Relaxed structures from a DFT study of an O vacancy near the interface of orthorhombic Hf0.5Zr0.5O2(100) on amorphous Al2O3

They can include metastable forms and reference structures, such as a clean host or a free molecule. Learned potentials proposed many of the starting structures, and made any amorphous part.

A periodic cell (Al108Hf50O361Zr50, charge +1, net moment 1 μB), relaxed in HSE06:
569
Lattice="11.3553 11.343 0 -11.2586 11.343 0 0 0 24.4208" pbc="T T T"
O -7.684 8.17 0.126
O 3.624 8.175 0.116
O -3.753 8.666 0.108
O 7.556 8.664 0.113
O -6.814 10.769 0.1
O 4.491 10.776 0.097
O -5.064 12.942 0.111
O 6.253 12.941 0.098
O -4.138 15.319 0.075
O 7.167 15.308 0.059
O 1.391 3.397 0.162
O -2.67 6.103 0.172
O 1.442 14.729 0.201
O -6.558 15.839 0.247
O 4.758 15.837 0.239
O -2.587 17.431 0.255
O -1.223 10.059 0.4
O 10.083 10.097 0.377
O -0.165 6.451 0.513
O -9.488 11 0.522
O 1.812 10.987 0.525
O -2.318 13.506 0.493
O 9.017 13.523 0.477
O -0.09 17.837 0.55
Zr -4.894 11.117 0.966
Zr 6.412 11.119 0.961
Zr 4.148 6.391 1.07
Zr -9.347 12.991 1.138
Zr 4.207 17.727 1.071
Zr -2.432 4.25 1.15
Zr -0.198 8.301 1.236
Zr 1.967 12.974 1.16
Zr -2.399 15.567 1.21
Zr -0.153 19.711 1.255
Hf 1.084 5.063 1.417
Hf 1.138 16.407 1.448
Hf -3.74 7.212 1.513
Hf -8.053 9.734 1.472
Hf 3.251 9.731 1.463
Hf 9.92 11.971 1.549
Hf -5.729 14.386 1.481
Hf 5.594 14.388 1.47
Hf -3.704 18.55 1.529
Hf -1.389 11.948 1.57
O -7.481 13.17 1.807
O 3.836 13.171 1.814
O -3.151 10.952 1.973
O 8.166 10.958 1.958
O -0.653 4.043 2.074
O 1.541 8.613 2.078
O -0.604 15.412 2.111
O 1.594 19.961 2.085
O -5.369 6.187 2.242
O 5.922 6.184 2.258
O -1.852 7.925 2.427
O -1.797 19.264 2.43
O 0.418 1.144 2.491
O 2.797 5.649 2.526
O -6.217 10.22 2.472
O 5.09 10.221 2.466
O 0.465 12.488 2.506
O 2.858 16.988 2.537
O -3.961 14.754 2.579
O 7.362 14.759 2.566
O -7.446 8.005 2.74
O 3.858 8.007 2.734
O -5.206 12.562 2.716
O 6.111 12.562 2.704
O 1.628 3.404 2.786
O -2.933 5.669 2.798
O 1.68 14.746 2.8
O -2.903 17.01 2.829
O -0.756 10.299 2.881
O -0.686 21.618 2.851
O 0.382 6.422 3.089
O -4.203 8.549 3.105
O 7.108 8.557 3.105
O -8.653 10.952 3.121
O 2.651 10.96 3.111
O 0.448 17.749 3.121
O -1.864 13.136 3.206
O 9.449 13.121 3.207
O -6.383 15.295 3.224
O 4.938 15.297 3.22
Zr -2.51 9.654 3.719
Zr 8.807 9.658 3.711
Zr -6.911 11.979 3.737
Zr 4.4 11.984 3.726
Zr -0.156 2.894 3.781
Zr 2.113 7.434 3.79
Zr -0.104 14.237 3.796
Zr 2.168 18.773 3.8
Zr -4.709 5.131 3.868
Zr -4.676 16.475 3.884
Hf 3.071 4.088 4.121
Hf -1.417 6.371 4.08
Hf -5.972 8.649 4.095
Hf 5.333 8.654 4.089
Hf -10.497 10.898 4.101
Hf 0.807 10.898 4.105
Hf -3.697 13.185 4.09
Hf 7.613 13.19 4.079
Hf 3.132 15.43 4.125
Hf -1.366 17.708 4.083
O -3.571 11.12 4.638
O 7.74 11.123 4.625
O -8.066 13.371 4.635
O 3.245 13.37 4.632
O -1.283 4.343 4.668
O -5.845 6.618 4.712
O 5.457 6.629 4.716
O 0.958 8.865 4.654
O -1.236 15.684 4.682
O 1.012 20.21 4.656
O 0.159 1.285 5.124
O 2.418 5.832 5.126
O -2.084 8.102 5.093
O -6.608 10.391 5.121
O 4.699 10.396 5.113
O 0.204 12.626 5.131
O 2.475 17.173 5.135
O -2.033 19.446 5.087
O -4.316 14.876 5.192
O 6.996 14.883 5.189
O 1.322 3.55 5.412
O -3.2 5.832 5.384
O -7.737 8.124 5.388
O 3.562 8.128 5.378
O -0.922 10.368 5.445
O 10.384 10.372 5.427
O -5.445 12.639 5.381
O 5.868 12.644 5.368
O 1.375 14.891 5.411
O -3.156 17.172 5.385
O -0.167 6.58 5.808
O -4.669 8.864 5.803
O 6.638 8.87 5.791
O -9.205 11.097 5.83
O 2.103 11.097 5.825
O -2.405 13.375 5.823
O 8.905 13.382 5.821
O 4.408 15.647 5.843
O -6.901 15.652 5.839
O -0.118 17.924 5.813
Zr -2.553 4.088 6.415
Zr 4.227 6.37 6.41
Zr -0.295 8.633 6.406
Zr -4.795 10.9 6.397
Zr 6.516 10.903 6.383
Zr -9.301 13.131 6.408
Zr 2.007 13.131 6.407
Zr -2.506 15.429 6.416
Zr 4.284 17.709 6.414
Zr -0.243 19.977 6.4
Hf 0.965 5.148 6.728
Hf -3.54 7.423 6.719
Hf -8.044 9.699 6.746
Hf 3.261 9.7 6.737
Hf -1.276 11.959 6.726
Hf 10.035 11.962 6.718
Hf -5.764 14.22 6.749
Hf 5.552 14.219 6.746
Hf 1.018 16.49 6.726
Hf -3.49 18.768 6.706
O -0.724 3.998 7.308
O -5.224 6.271 7.264
O 6.079 6.276 7.255
O 1.534 8.603 7.304
O -2.993 10.834 7.32
O 8.322 10.835 7.302
O -7.477 13.071 7.309
O 3.84 13.068 7.296
O -0.669 15.336 7.303
O 1.588 19.94 7.3
O 0.461 1.119 7.731
O 2.732 5.672 7.71
O 0.51 12.458 7.727
O 2.791 17.01 7.715
O -1.779 7.958 7.765
O -6.254 10.209 7.8
O 5.054 10.209 7.785
O -3.995 14.758 7.756
O 7.321 14.761 7.768
O -1.729 19.303 7.752
O -2.857 5.679 7.993
O -7.406 7.961 8.01
O 3.895 7.962 7.995
O -0.661 10.207 8.035
O -5.118 12.498 8.043
O 6.2 12.5 8.027
O 1.668 14.735 8.046
O -2.804 17.02 7.969
O -0.606 21.552 8.022
O 1.611 3.396 8.058
O 0.384 6.306 8.449
O 7.175 8.53 8.437
O 0.442 17.649 8.442
O -4.133 8.524 8.458
O -8.61 10.822 8.497
O 2.698 10.822 8.488
O -1.846 13.118 8.476
O 9.463 13.119 8.475
O -6.355 15.333 8.486
O 4.962 15.332 8.486
Zr -0.196 2.869 9.05
Zr -4.677 5.164 9.018
Zr 2.124 7.388 9.006
Zr 4.447 11.925 9.033
Zr -0.138 14.205 9.04
Zr -4.628 16.509 8.999
Zr 2.176 18.732 9.008
Zr -2.456 9.714 9.08
Zr 8.85 9.721 9.065
Zr -6.866 11.926 9.051
Hf -10.477 10.825 9.291
Hf 0.835 10.813 9.292
Hf -1.368 17.743 9.332
Hf 3.104 4.008 9.367
Hf -1.419 6.395 9.355
Hf -5.916 8.581 9.412
Hf 5.388 8.579 9.389
Hf -3.644 13.19 9.412
Hf 7.664 13.203 9.412
Hf 3.156 15.357 9.357
O -5.921 6.543 9.838
O 5.379 6.541 9.82
O 0.946 8.812 9.926
O -8.046 13.318 9.95
O 3.27 13.319 9.928
O 1.003 20.166 9.914
O -1.226 4.373 9.997
O -3.583 11.168 9.983
O 7.729 11.181 9.963
O -1.178 15.717 9.972
O 2.453 5.738 10.241
O 2.499 17.081 10.241
O 0.206 1.2 10.302
O 0.264 12.535 10.287
O -4.221 14.936 10.327
O -2.006 8.119 10.421
O 7.063 14.936 10.36
O -1.949 19.471 10.391
O -6.557 10.34 10.515
O 4.748 10.34 10.496
O -3.187 17.24 10.501
O -3.234 5.887 10.551
O -0.989 10.43 10.626
O 10.32 10.443 10.614
O 1.317 3.484 10.721
O -7.771 8.069 10.675
O 3.531 8.068 10.654
O -5.51 12.693 10.725
O 5.806 12.692 10.694
O 1.369 14.822 10.697
O -4.53 8.898 11.021
O 6.782 8.911 10.977
O -2.359 13.367 11.147
O 8.952 13.386 11.15
O -0.18 6.618 11.177
O -9.187 10.932 11.196
O 2.123 10.933 11.181
O -6.893 15.586 11.232
O 4.41 15.595 11.223
O -0.128 17.969 11.157
Zr -9.378 12.908 11.531
Zr 1.948 12.909 11.51
Zr 4.101 6.287 11.629
Zr -0.246 8.754 11.648
Zr -2.62 15.507 11.606
Zr 4.155 17.628 11.642
Zr -0.191 20.111 11.626
Zr -2.675 4.169 11.656
Zr -4.788 10.865 11.707
Zr 6.52 10.868 11.681
Hf 0.806 5.062 11.885
Hf 0.87 16.412 11.859
Hf -3.385 18.779 11.918
Hf -3.432 7.42 11.968
Hf 3.386 9.547 12.105
Hf -7.915 9.551 12.124
Hf -1.247 11.944 12.154
Hf 10.066 11.97 12.156
Hf -5.939 14.079 12.219
Hf 5.404 14.087 12.178
O 5.901 6.85 12.324
O -5.406 6.838 12.36
O -0.791 15.461 12.606
O -0.85 4.14 12.657
O 2.355 5.933 12.735
O -2.868 10.678 12.71
O 8.444 10.709 12.672
O 3.497 13.336 12.735
O 2.401 17.312 12.717
O 1.502 8.543 12.788
O -7.845 13.322 12.772
O 1.542 19.892 12.798
O 0.39 1.657 12.926
O 0.452 12.954 12.898
O -4.166 14.747 12.947
O 7.156 14.735 12.958
O -2.942 17.054 13.015
O -2.996 5.716 13.105
O -1.634 8.091 13.133
O -0.196 10.351 13.11
O -1.593 19.447 13.073
O -0.141 21.714 13.094
O -6.107 9.822 13.197
O 5.191 9.807 13.175
O -5.132 12.272 13.222
O 6.146 12.27 13.184
O 3.811 7.716 13.414
O -7.494 7.735 13.453
O -3.921 8.255 13.842
O 7.366 8.313 13.759
O 1.459 15.218 13.819
O -1.878 1.989 13.9
Al -0.34 2.994 13.943
O 1.369 3.879 13.922
Al -5.68 7.795 13.905
Al 5.622 7.835 13.857
O -8.45 10.438 13.92
O 2.861 10.453 13.893
O -1.821 13.302 13.86
Al -0.259 14.302 13.859
Al 2.107 7.175 14.043
Al 8.658 9.537 14.04
Al 2.147 18.523 14.044
Al -2.636 9.512 14.084
Al 2.883 2.897 14.202
Al 1.195 9.924 14.191
Al 2.966 14.252 14.16
O -6.854 15.138 14.158
O 4.457 15.18 14.174
Al 1.23 21.261 14.193
Al -3.341 14.034 14.306
Al 7.97 14.086 14.358
O 0.34 17.699 14.447
O 0.312 6.387 14.474
Al -3.613 17.039 14.626
Al -1.131 7.366 14.741
Al -1.08 18.722 14.658
Al -3.637 5.756 14.75
O -5.394 6.089 14.829
O 5.922 6.084 14.772
Al -4.872 11.669 14.85
Al 6.426 11.703 14.813
Al -7.101 9.928 15.009
Al 4.202 9.958 14.998
Al 4.468 5.184 15.197
O 7.775 10.604 15.215
Al 4.482 16.548 15.249
O 1.587 8.438 15.289
O -3.534 10.553 15.277
O -3.111 15.48 15.334
Al 1.059 16.281 15.343
O 2.768 17.199 15.348
O 1.588 19.764 15.3
O -1.24 20.418 15.338
O -3.215 4.156 15.41
Al 0.965 4.976 15.402
O 2.757 5.829 15.362
O -1.271 9.065 15.406
O -6.02 8.529 15.499
O 5.244 8.518 15.475
O -4.237 13.149 15.49
O 7.027 13.179 15.48
O 2.392 13.453 15.515
O -0.37 15.136 15.472
O -2.442 18.024 15.541
O -0.502 3.882 15.587
O -10.547 10.961 15.65
O 0.776 10.987 15.639
O -8.923 13.432 15.563
O -2.387 6.611 15.739
O -6.259 11.312 15.815
O 5.065 11.321 15.799
O -8.065 9.87 16.545
O 3.236 9.947 16.525
Al -9.611 12.228 16.509
Al 1.721 12.261 16.489
Al -1.782 15.303 16.484
Al -1.939 4.019 16.643
Al -0.282 9.967 16.589
Al -0.294 21.296 16.57
Al 2.214 8.646 16.948
Al 8.168 10.367 16.912
O 4.461 4.939 16.96
Al -5.144 8.16 16.985
Al 6.077 8.162 16.984
Al -3.083 10.326 16.968
O 4.416 16.33 17.029
Al 2.198 19.967 16.963
O 1.167 5.236 17.224
O 7.786 8.692 17.219
Al -3.883 13.367 17.172
Al 7.349 13.377 17.174
O -2.13 13.721 17.235
O 1.196 16.42 17.205
O -2.247 2.359 17.262
O -3.421 8.647 17.341
O -4.646 6.478 17.441
O -1.476 10.929 17.445
O 9.78 10.93 17.414
O -4.53 17.811 17.436
Al -2.694 18.322 17.356
Al 2.916 5.675 17.476
Al -6.976 10.967 17.49
Al 4.338 11.009 17.491
O -1.685 16.652 17.627
Al 2.856 17.008 17.6
Al -2.729 6.888 17.681
O 0.547 12.768 17.74
O 0.467 1.362 17.764
O 3.095 7.392 17.78
O 0.723 9.174 17.814
O -3.918 11.684 17.778
O 7.332 11.684 17.752
O 2.842 11.995 17.844
O -4.697 14.666 17.83
O 0.695 20.503 17.811
O -5.937 9.41 17.919
O 5.322 9.425 17.934
O -8.483 11.934 17.853
O 6.458 14.618 17.855
Al -5.322 16.242 17.927
Al 5.955 16.247 17.92
O 2.975 18.732 17.932
O -2.3 5.09 17.99
Al -1.114 12.577 18.148
Al -1.212 1.23 18.153
O -0.963 7.157 18.266
Al -0.069 16.861 18.418
Al 0.217 5.849 18.6
O -6.211 11.585 19.02
O 5.096 11.657 19.003
Al -9.625 12.386 19.177
Al 1.698 12.428 19.168
O 0.605 18.181 19.225
O 3.1 5.334 19.297
Al 0.056 8.34 19.315
O 3.06 16.767 19.438
Al 0.137 19.784 19.38
O 1.218 6.994 19.494
Al -4.355 11.445 19.485
Al 6.909 11.462 19.464
Al 4.998 9.211 19.622
Al -6.256 9.267 19.61
O 1.66 2.805 19.749
O -3.292 6.805 19.725
O -5.413 16.275 19.694
O 5.883 16.307 19.69
O -1.136 2.061 19.763
O -0.452 4.706 19.767
Al 3.056 7.237 19.772
O -1.116 13.363 19.765
O 1.675 14.196 19.768
O -6.229 7.509 19.869
O 5.024 7.469 19.855
O -8.021 9.185 19.888
O 3.229 9.188 19.862
O -0.593 15.956 19.877
O -3.197 18.009 19.896
Al 3.303 18.604 19.85
Al -2.253 5.135 19.958
O -10.775 11.082 19.987
O 0.53 11.185 19.98
O -1.459 8.903 20.149
O -2.565 11.462 20.148
O 8.75 11.499 20.067
Al 3.024 3.868 20.242
O -1.403 20.223 20.171
O -3.2 3.706 20.303
O -4.498 12.984 20.346
O 6.816 12.999 20.349
O -6.834 14.163 20.333
O 4.459 14.203 20.34
O -3.176 15.018 20.347
Al 3.045 15.233 20.303
Al 0.062 3.165 20.4
Al 6.319 6.443 20.385
Al -4.942 6.459 20.363
O -4.868 10.02 20.381
O 6.396 10.027 20.364
Al 4.486 12.44 20.449
Al -2.254 16.461 20.383
O -8.505 11.862 20.508
O 2.808 11.892 20.504
Al -6.821 12.404 20.451
Al 0.068 14.449 20.45
Al -5.027 14.72 20.526
Al 6.298 14.744 20.49
Al 8.61 13.317 20.634
Al -1.067 10.595 20.68
Al 10.191 10.623 20.664
Al -2.705 13.265 20.664
Al -9.219 10.213 20.773
Al 2.059 10.242 20.754
O 0.838 8.937 20.981
O 1.01 20.137 20.95
Al -2.372 7.699 21.163
Al -2.316 19.027 21.254
O -1.97 5.986 21.569
O 3.049 7.164 21.808
O 3.132 18.491 21.809
O 2.493 4.285 21.932
O -1.973 17.325 21.854
O -3.548 8.709 22.047
O -6.262 11.629 21.973
O 5.042 11.653 21.971
O 2.53 15.621 21.987
O 0.196 2.74 22.112
O -4.862 6.256 22.095
O 7.738 8.704 22.051
Al -4.971 10.297 22.13
Al 6.31 10.305 22.118
O -4.883 17.589 22.12
O 0.235 14.053 22.154
O -5.039 14.857 22.325
O 6.274 14.875 22.297
O 0.479 6.356 22.45
Al 0.284 8.114 22.42
O -8.513 10.084 22.437
O 2.788 10.098 22.423
O -0.995 10.563 22.433
O 10.338 10.577 22.398
O -2.531 13.427 22.421
O 8.77 13.411 22.399
Al 0.342 19.456 22.435
O 0.534 17.705 22.485
O -5.99 8.887 22.572
O 5.297 8.894 22.568
Al 2.135 5.896 22.652
Al 2.188 17.238 22.678
Al -7.686 8.551 22.828
Al 3.593 8.551 22.808
Al 1.772 2.97 22.913
O -1.428 7.981 22.9
O -1.367 19.387 22.92
Al 1.808 14.304 22.954
Al -4.69 7.779 23.129
Al 6.587 7.785 23.138
Al -7.616 11.481 23.126
Al 3.687 11.483 23.118
Al -1.235 5.995 23.298
Al -1.134 2.467 23.418
Al -2.452 9.577 23.424
Al 8.838 9.586 23.435
O -3.876 10.866 23.418
O 7.425 10.863 23.401
O -8.537 12.939 23.384
O 2.765 12.934 23.407
Al -3.956 13.843 23.446
Al 7.339 13.845 23.407
Al -5.213 16.323 23.445
Al 6.111 16.332 23.426
Al -1.089 13.796 23.466
Al -1.139 17.334 23.462
O -1.266 4.219 23.78
O 0.82 8.931 23.849
Al 0.247 10.67 23.843
O 0.876 20.3 23.845
Al 0.303 22.038 23.823
O -1.174 15.543 23.867
O -0.166 1.107 24.239
O -5.381 6.686 24.343
O -0.133 12.429 24.27
O 2.434 5.829 24.379
O 5.944 6.691 24.375
O 2.485 17.17 24.399
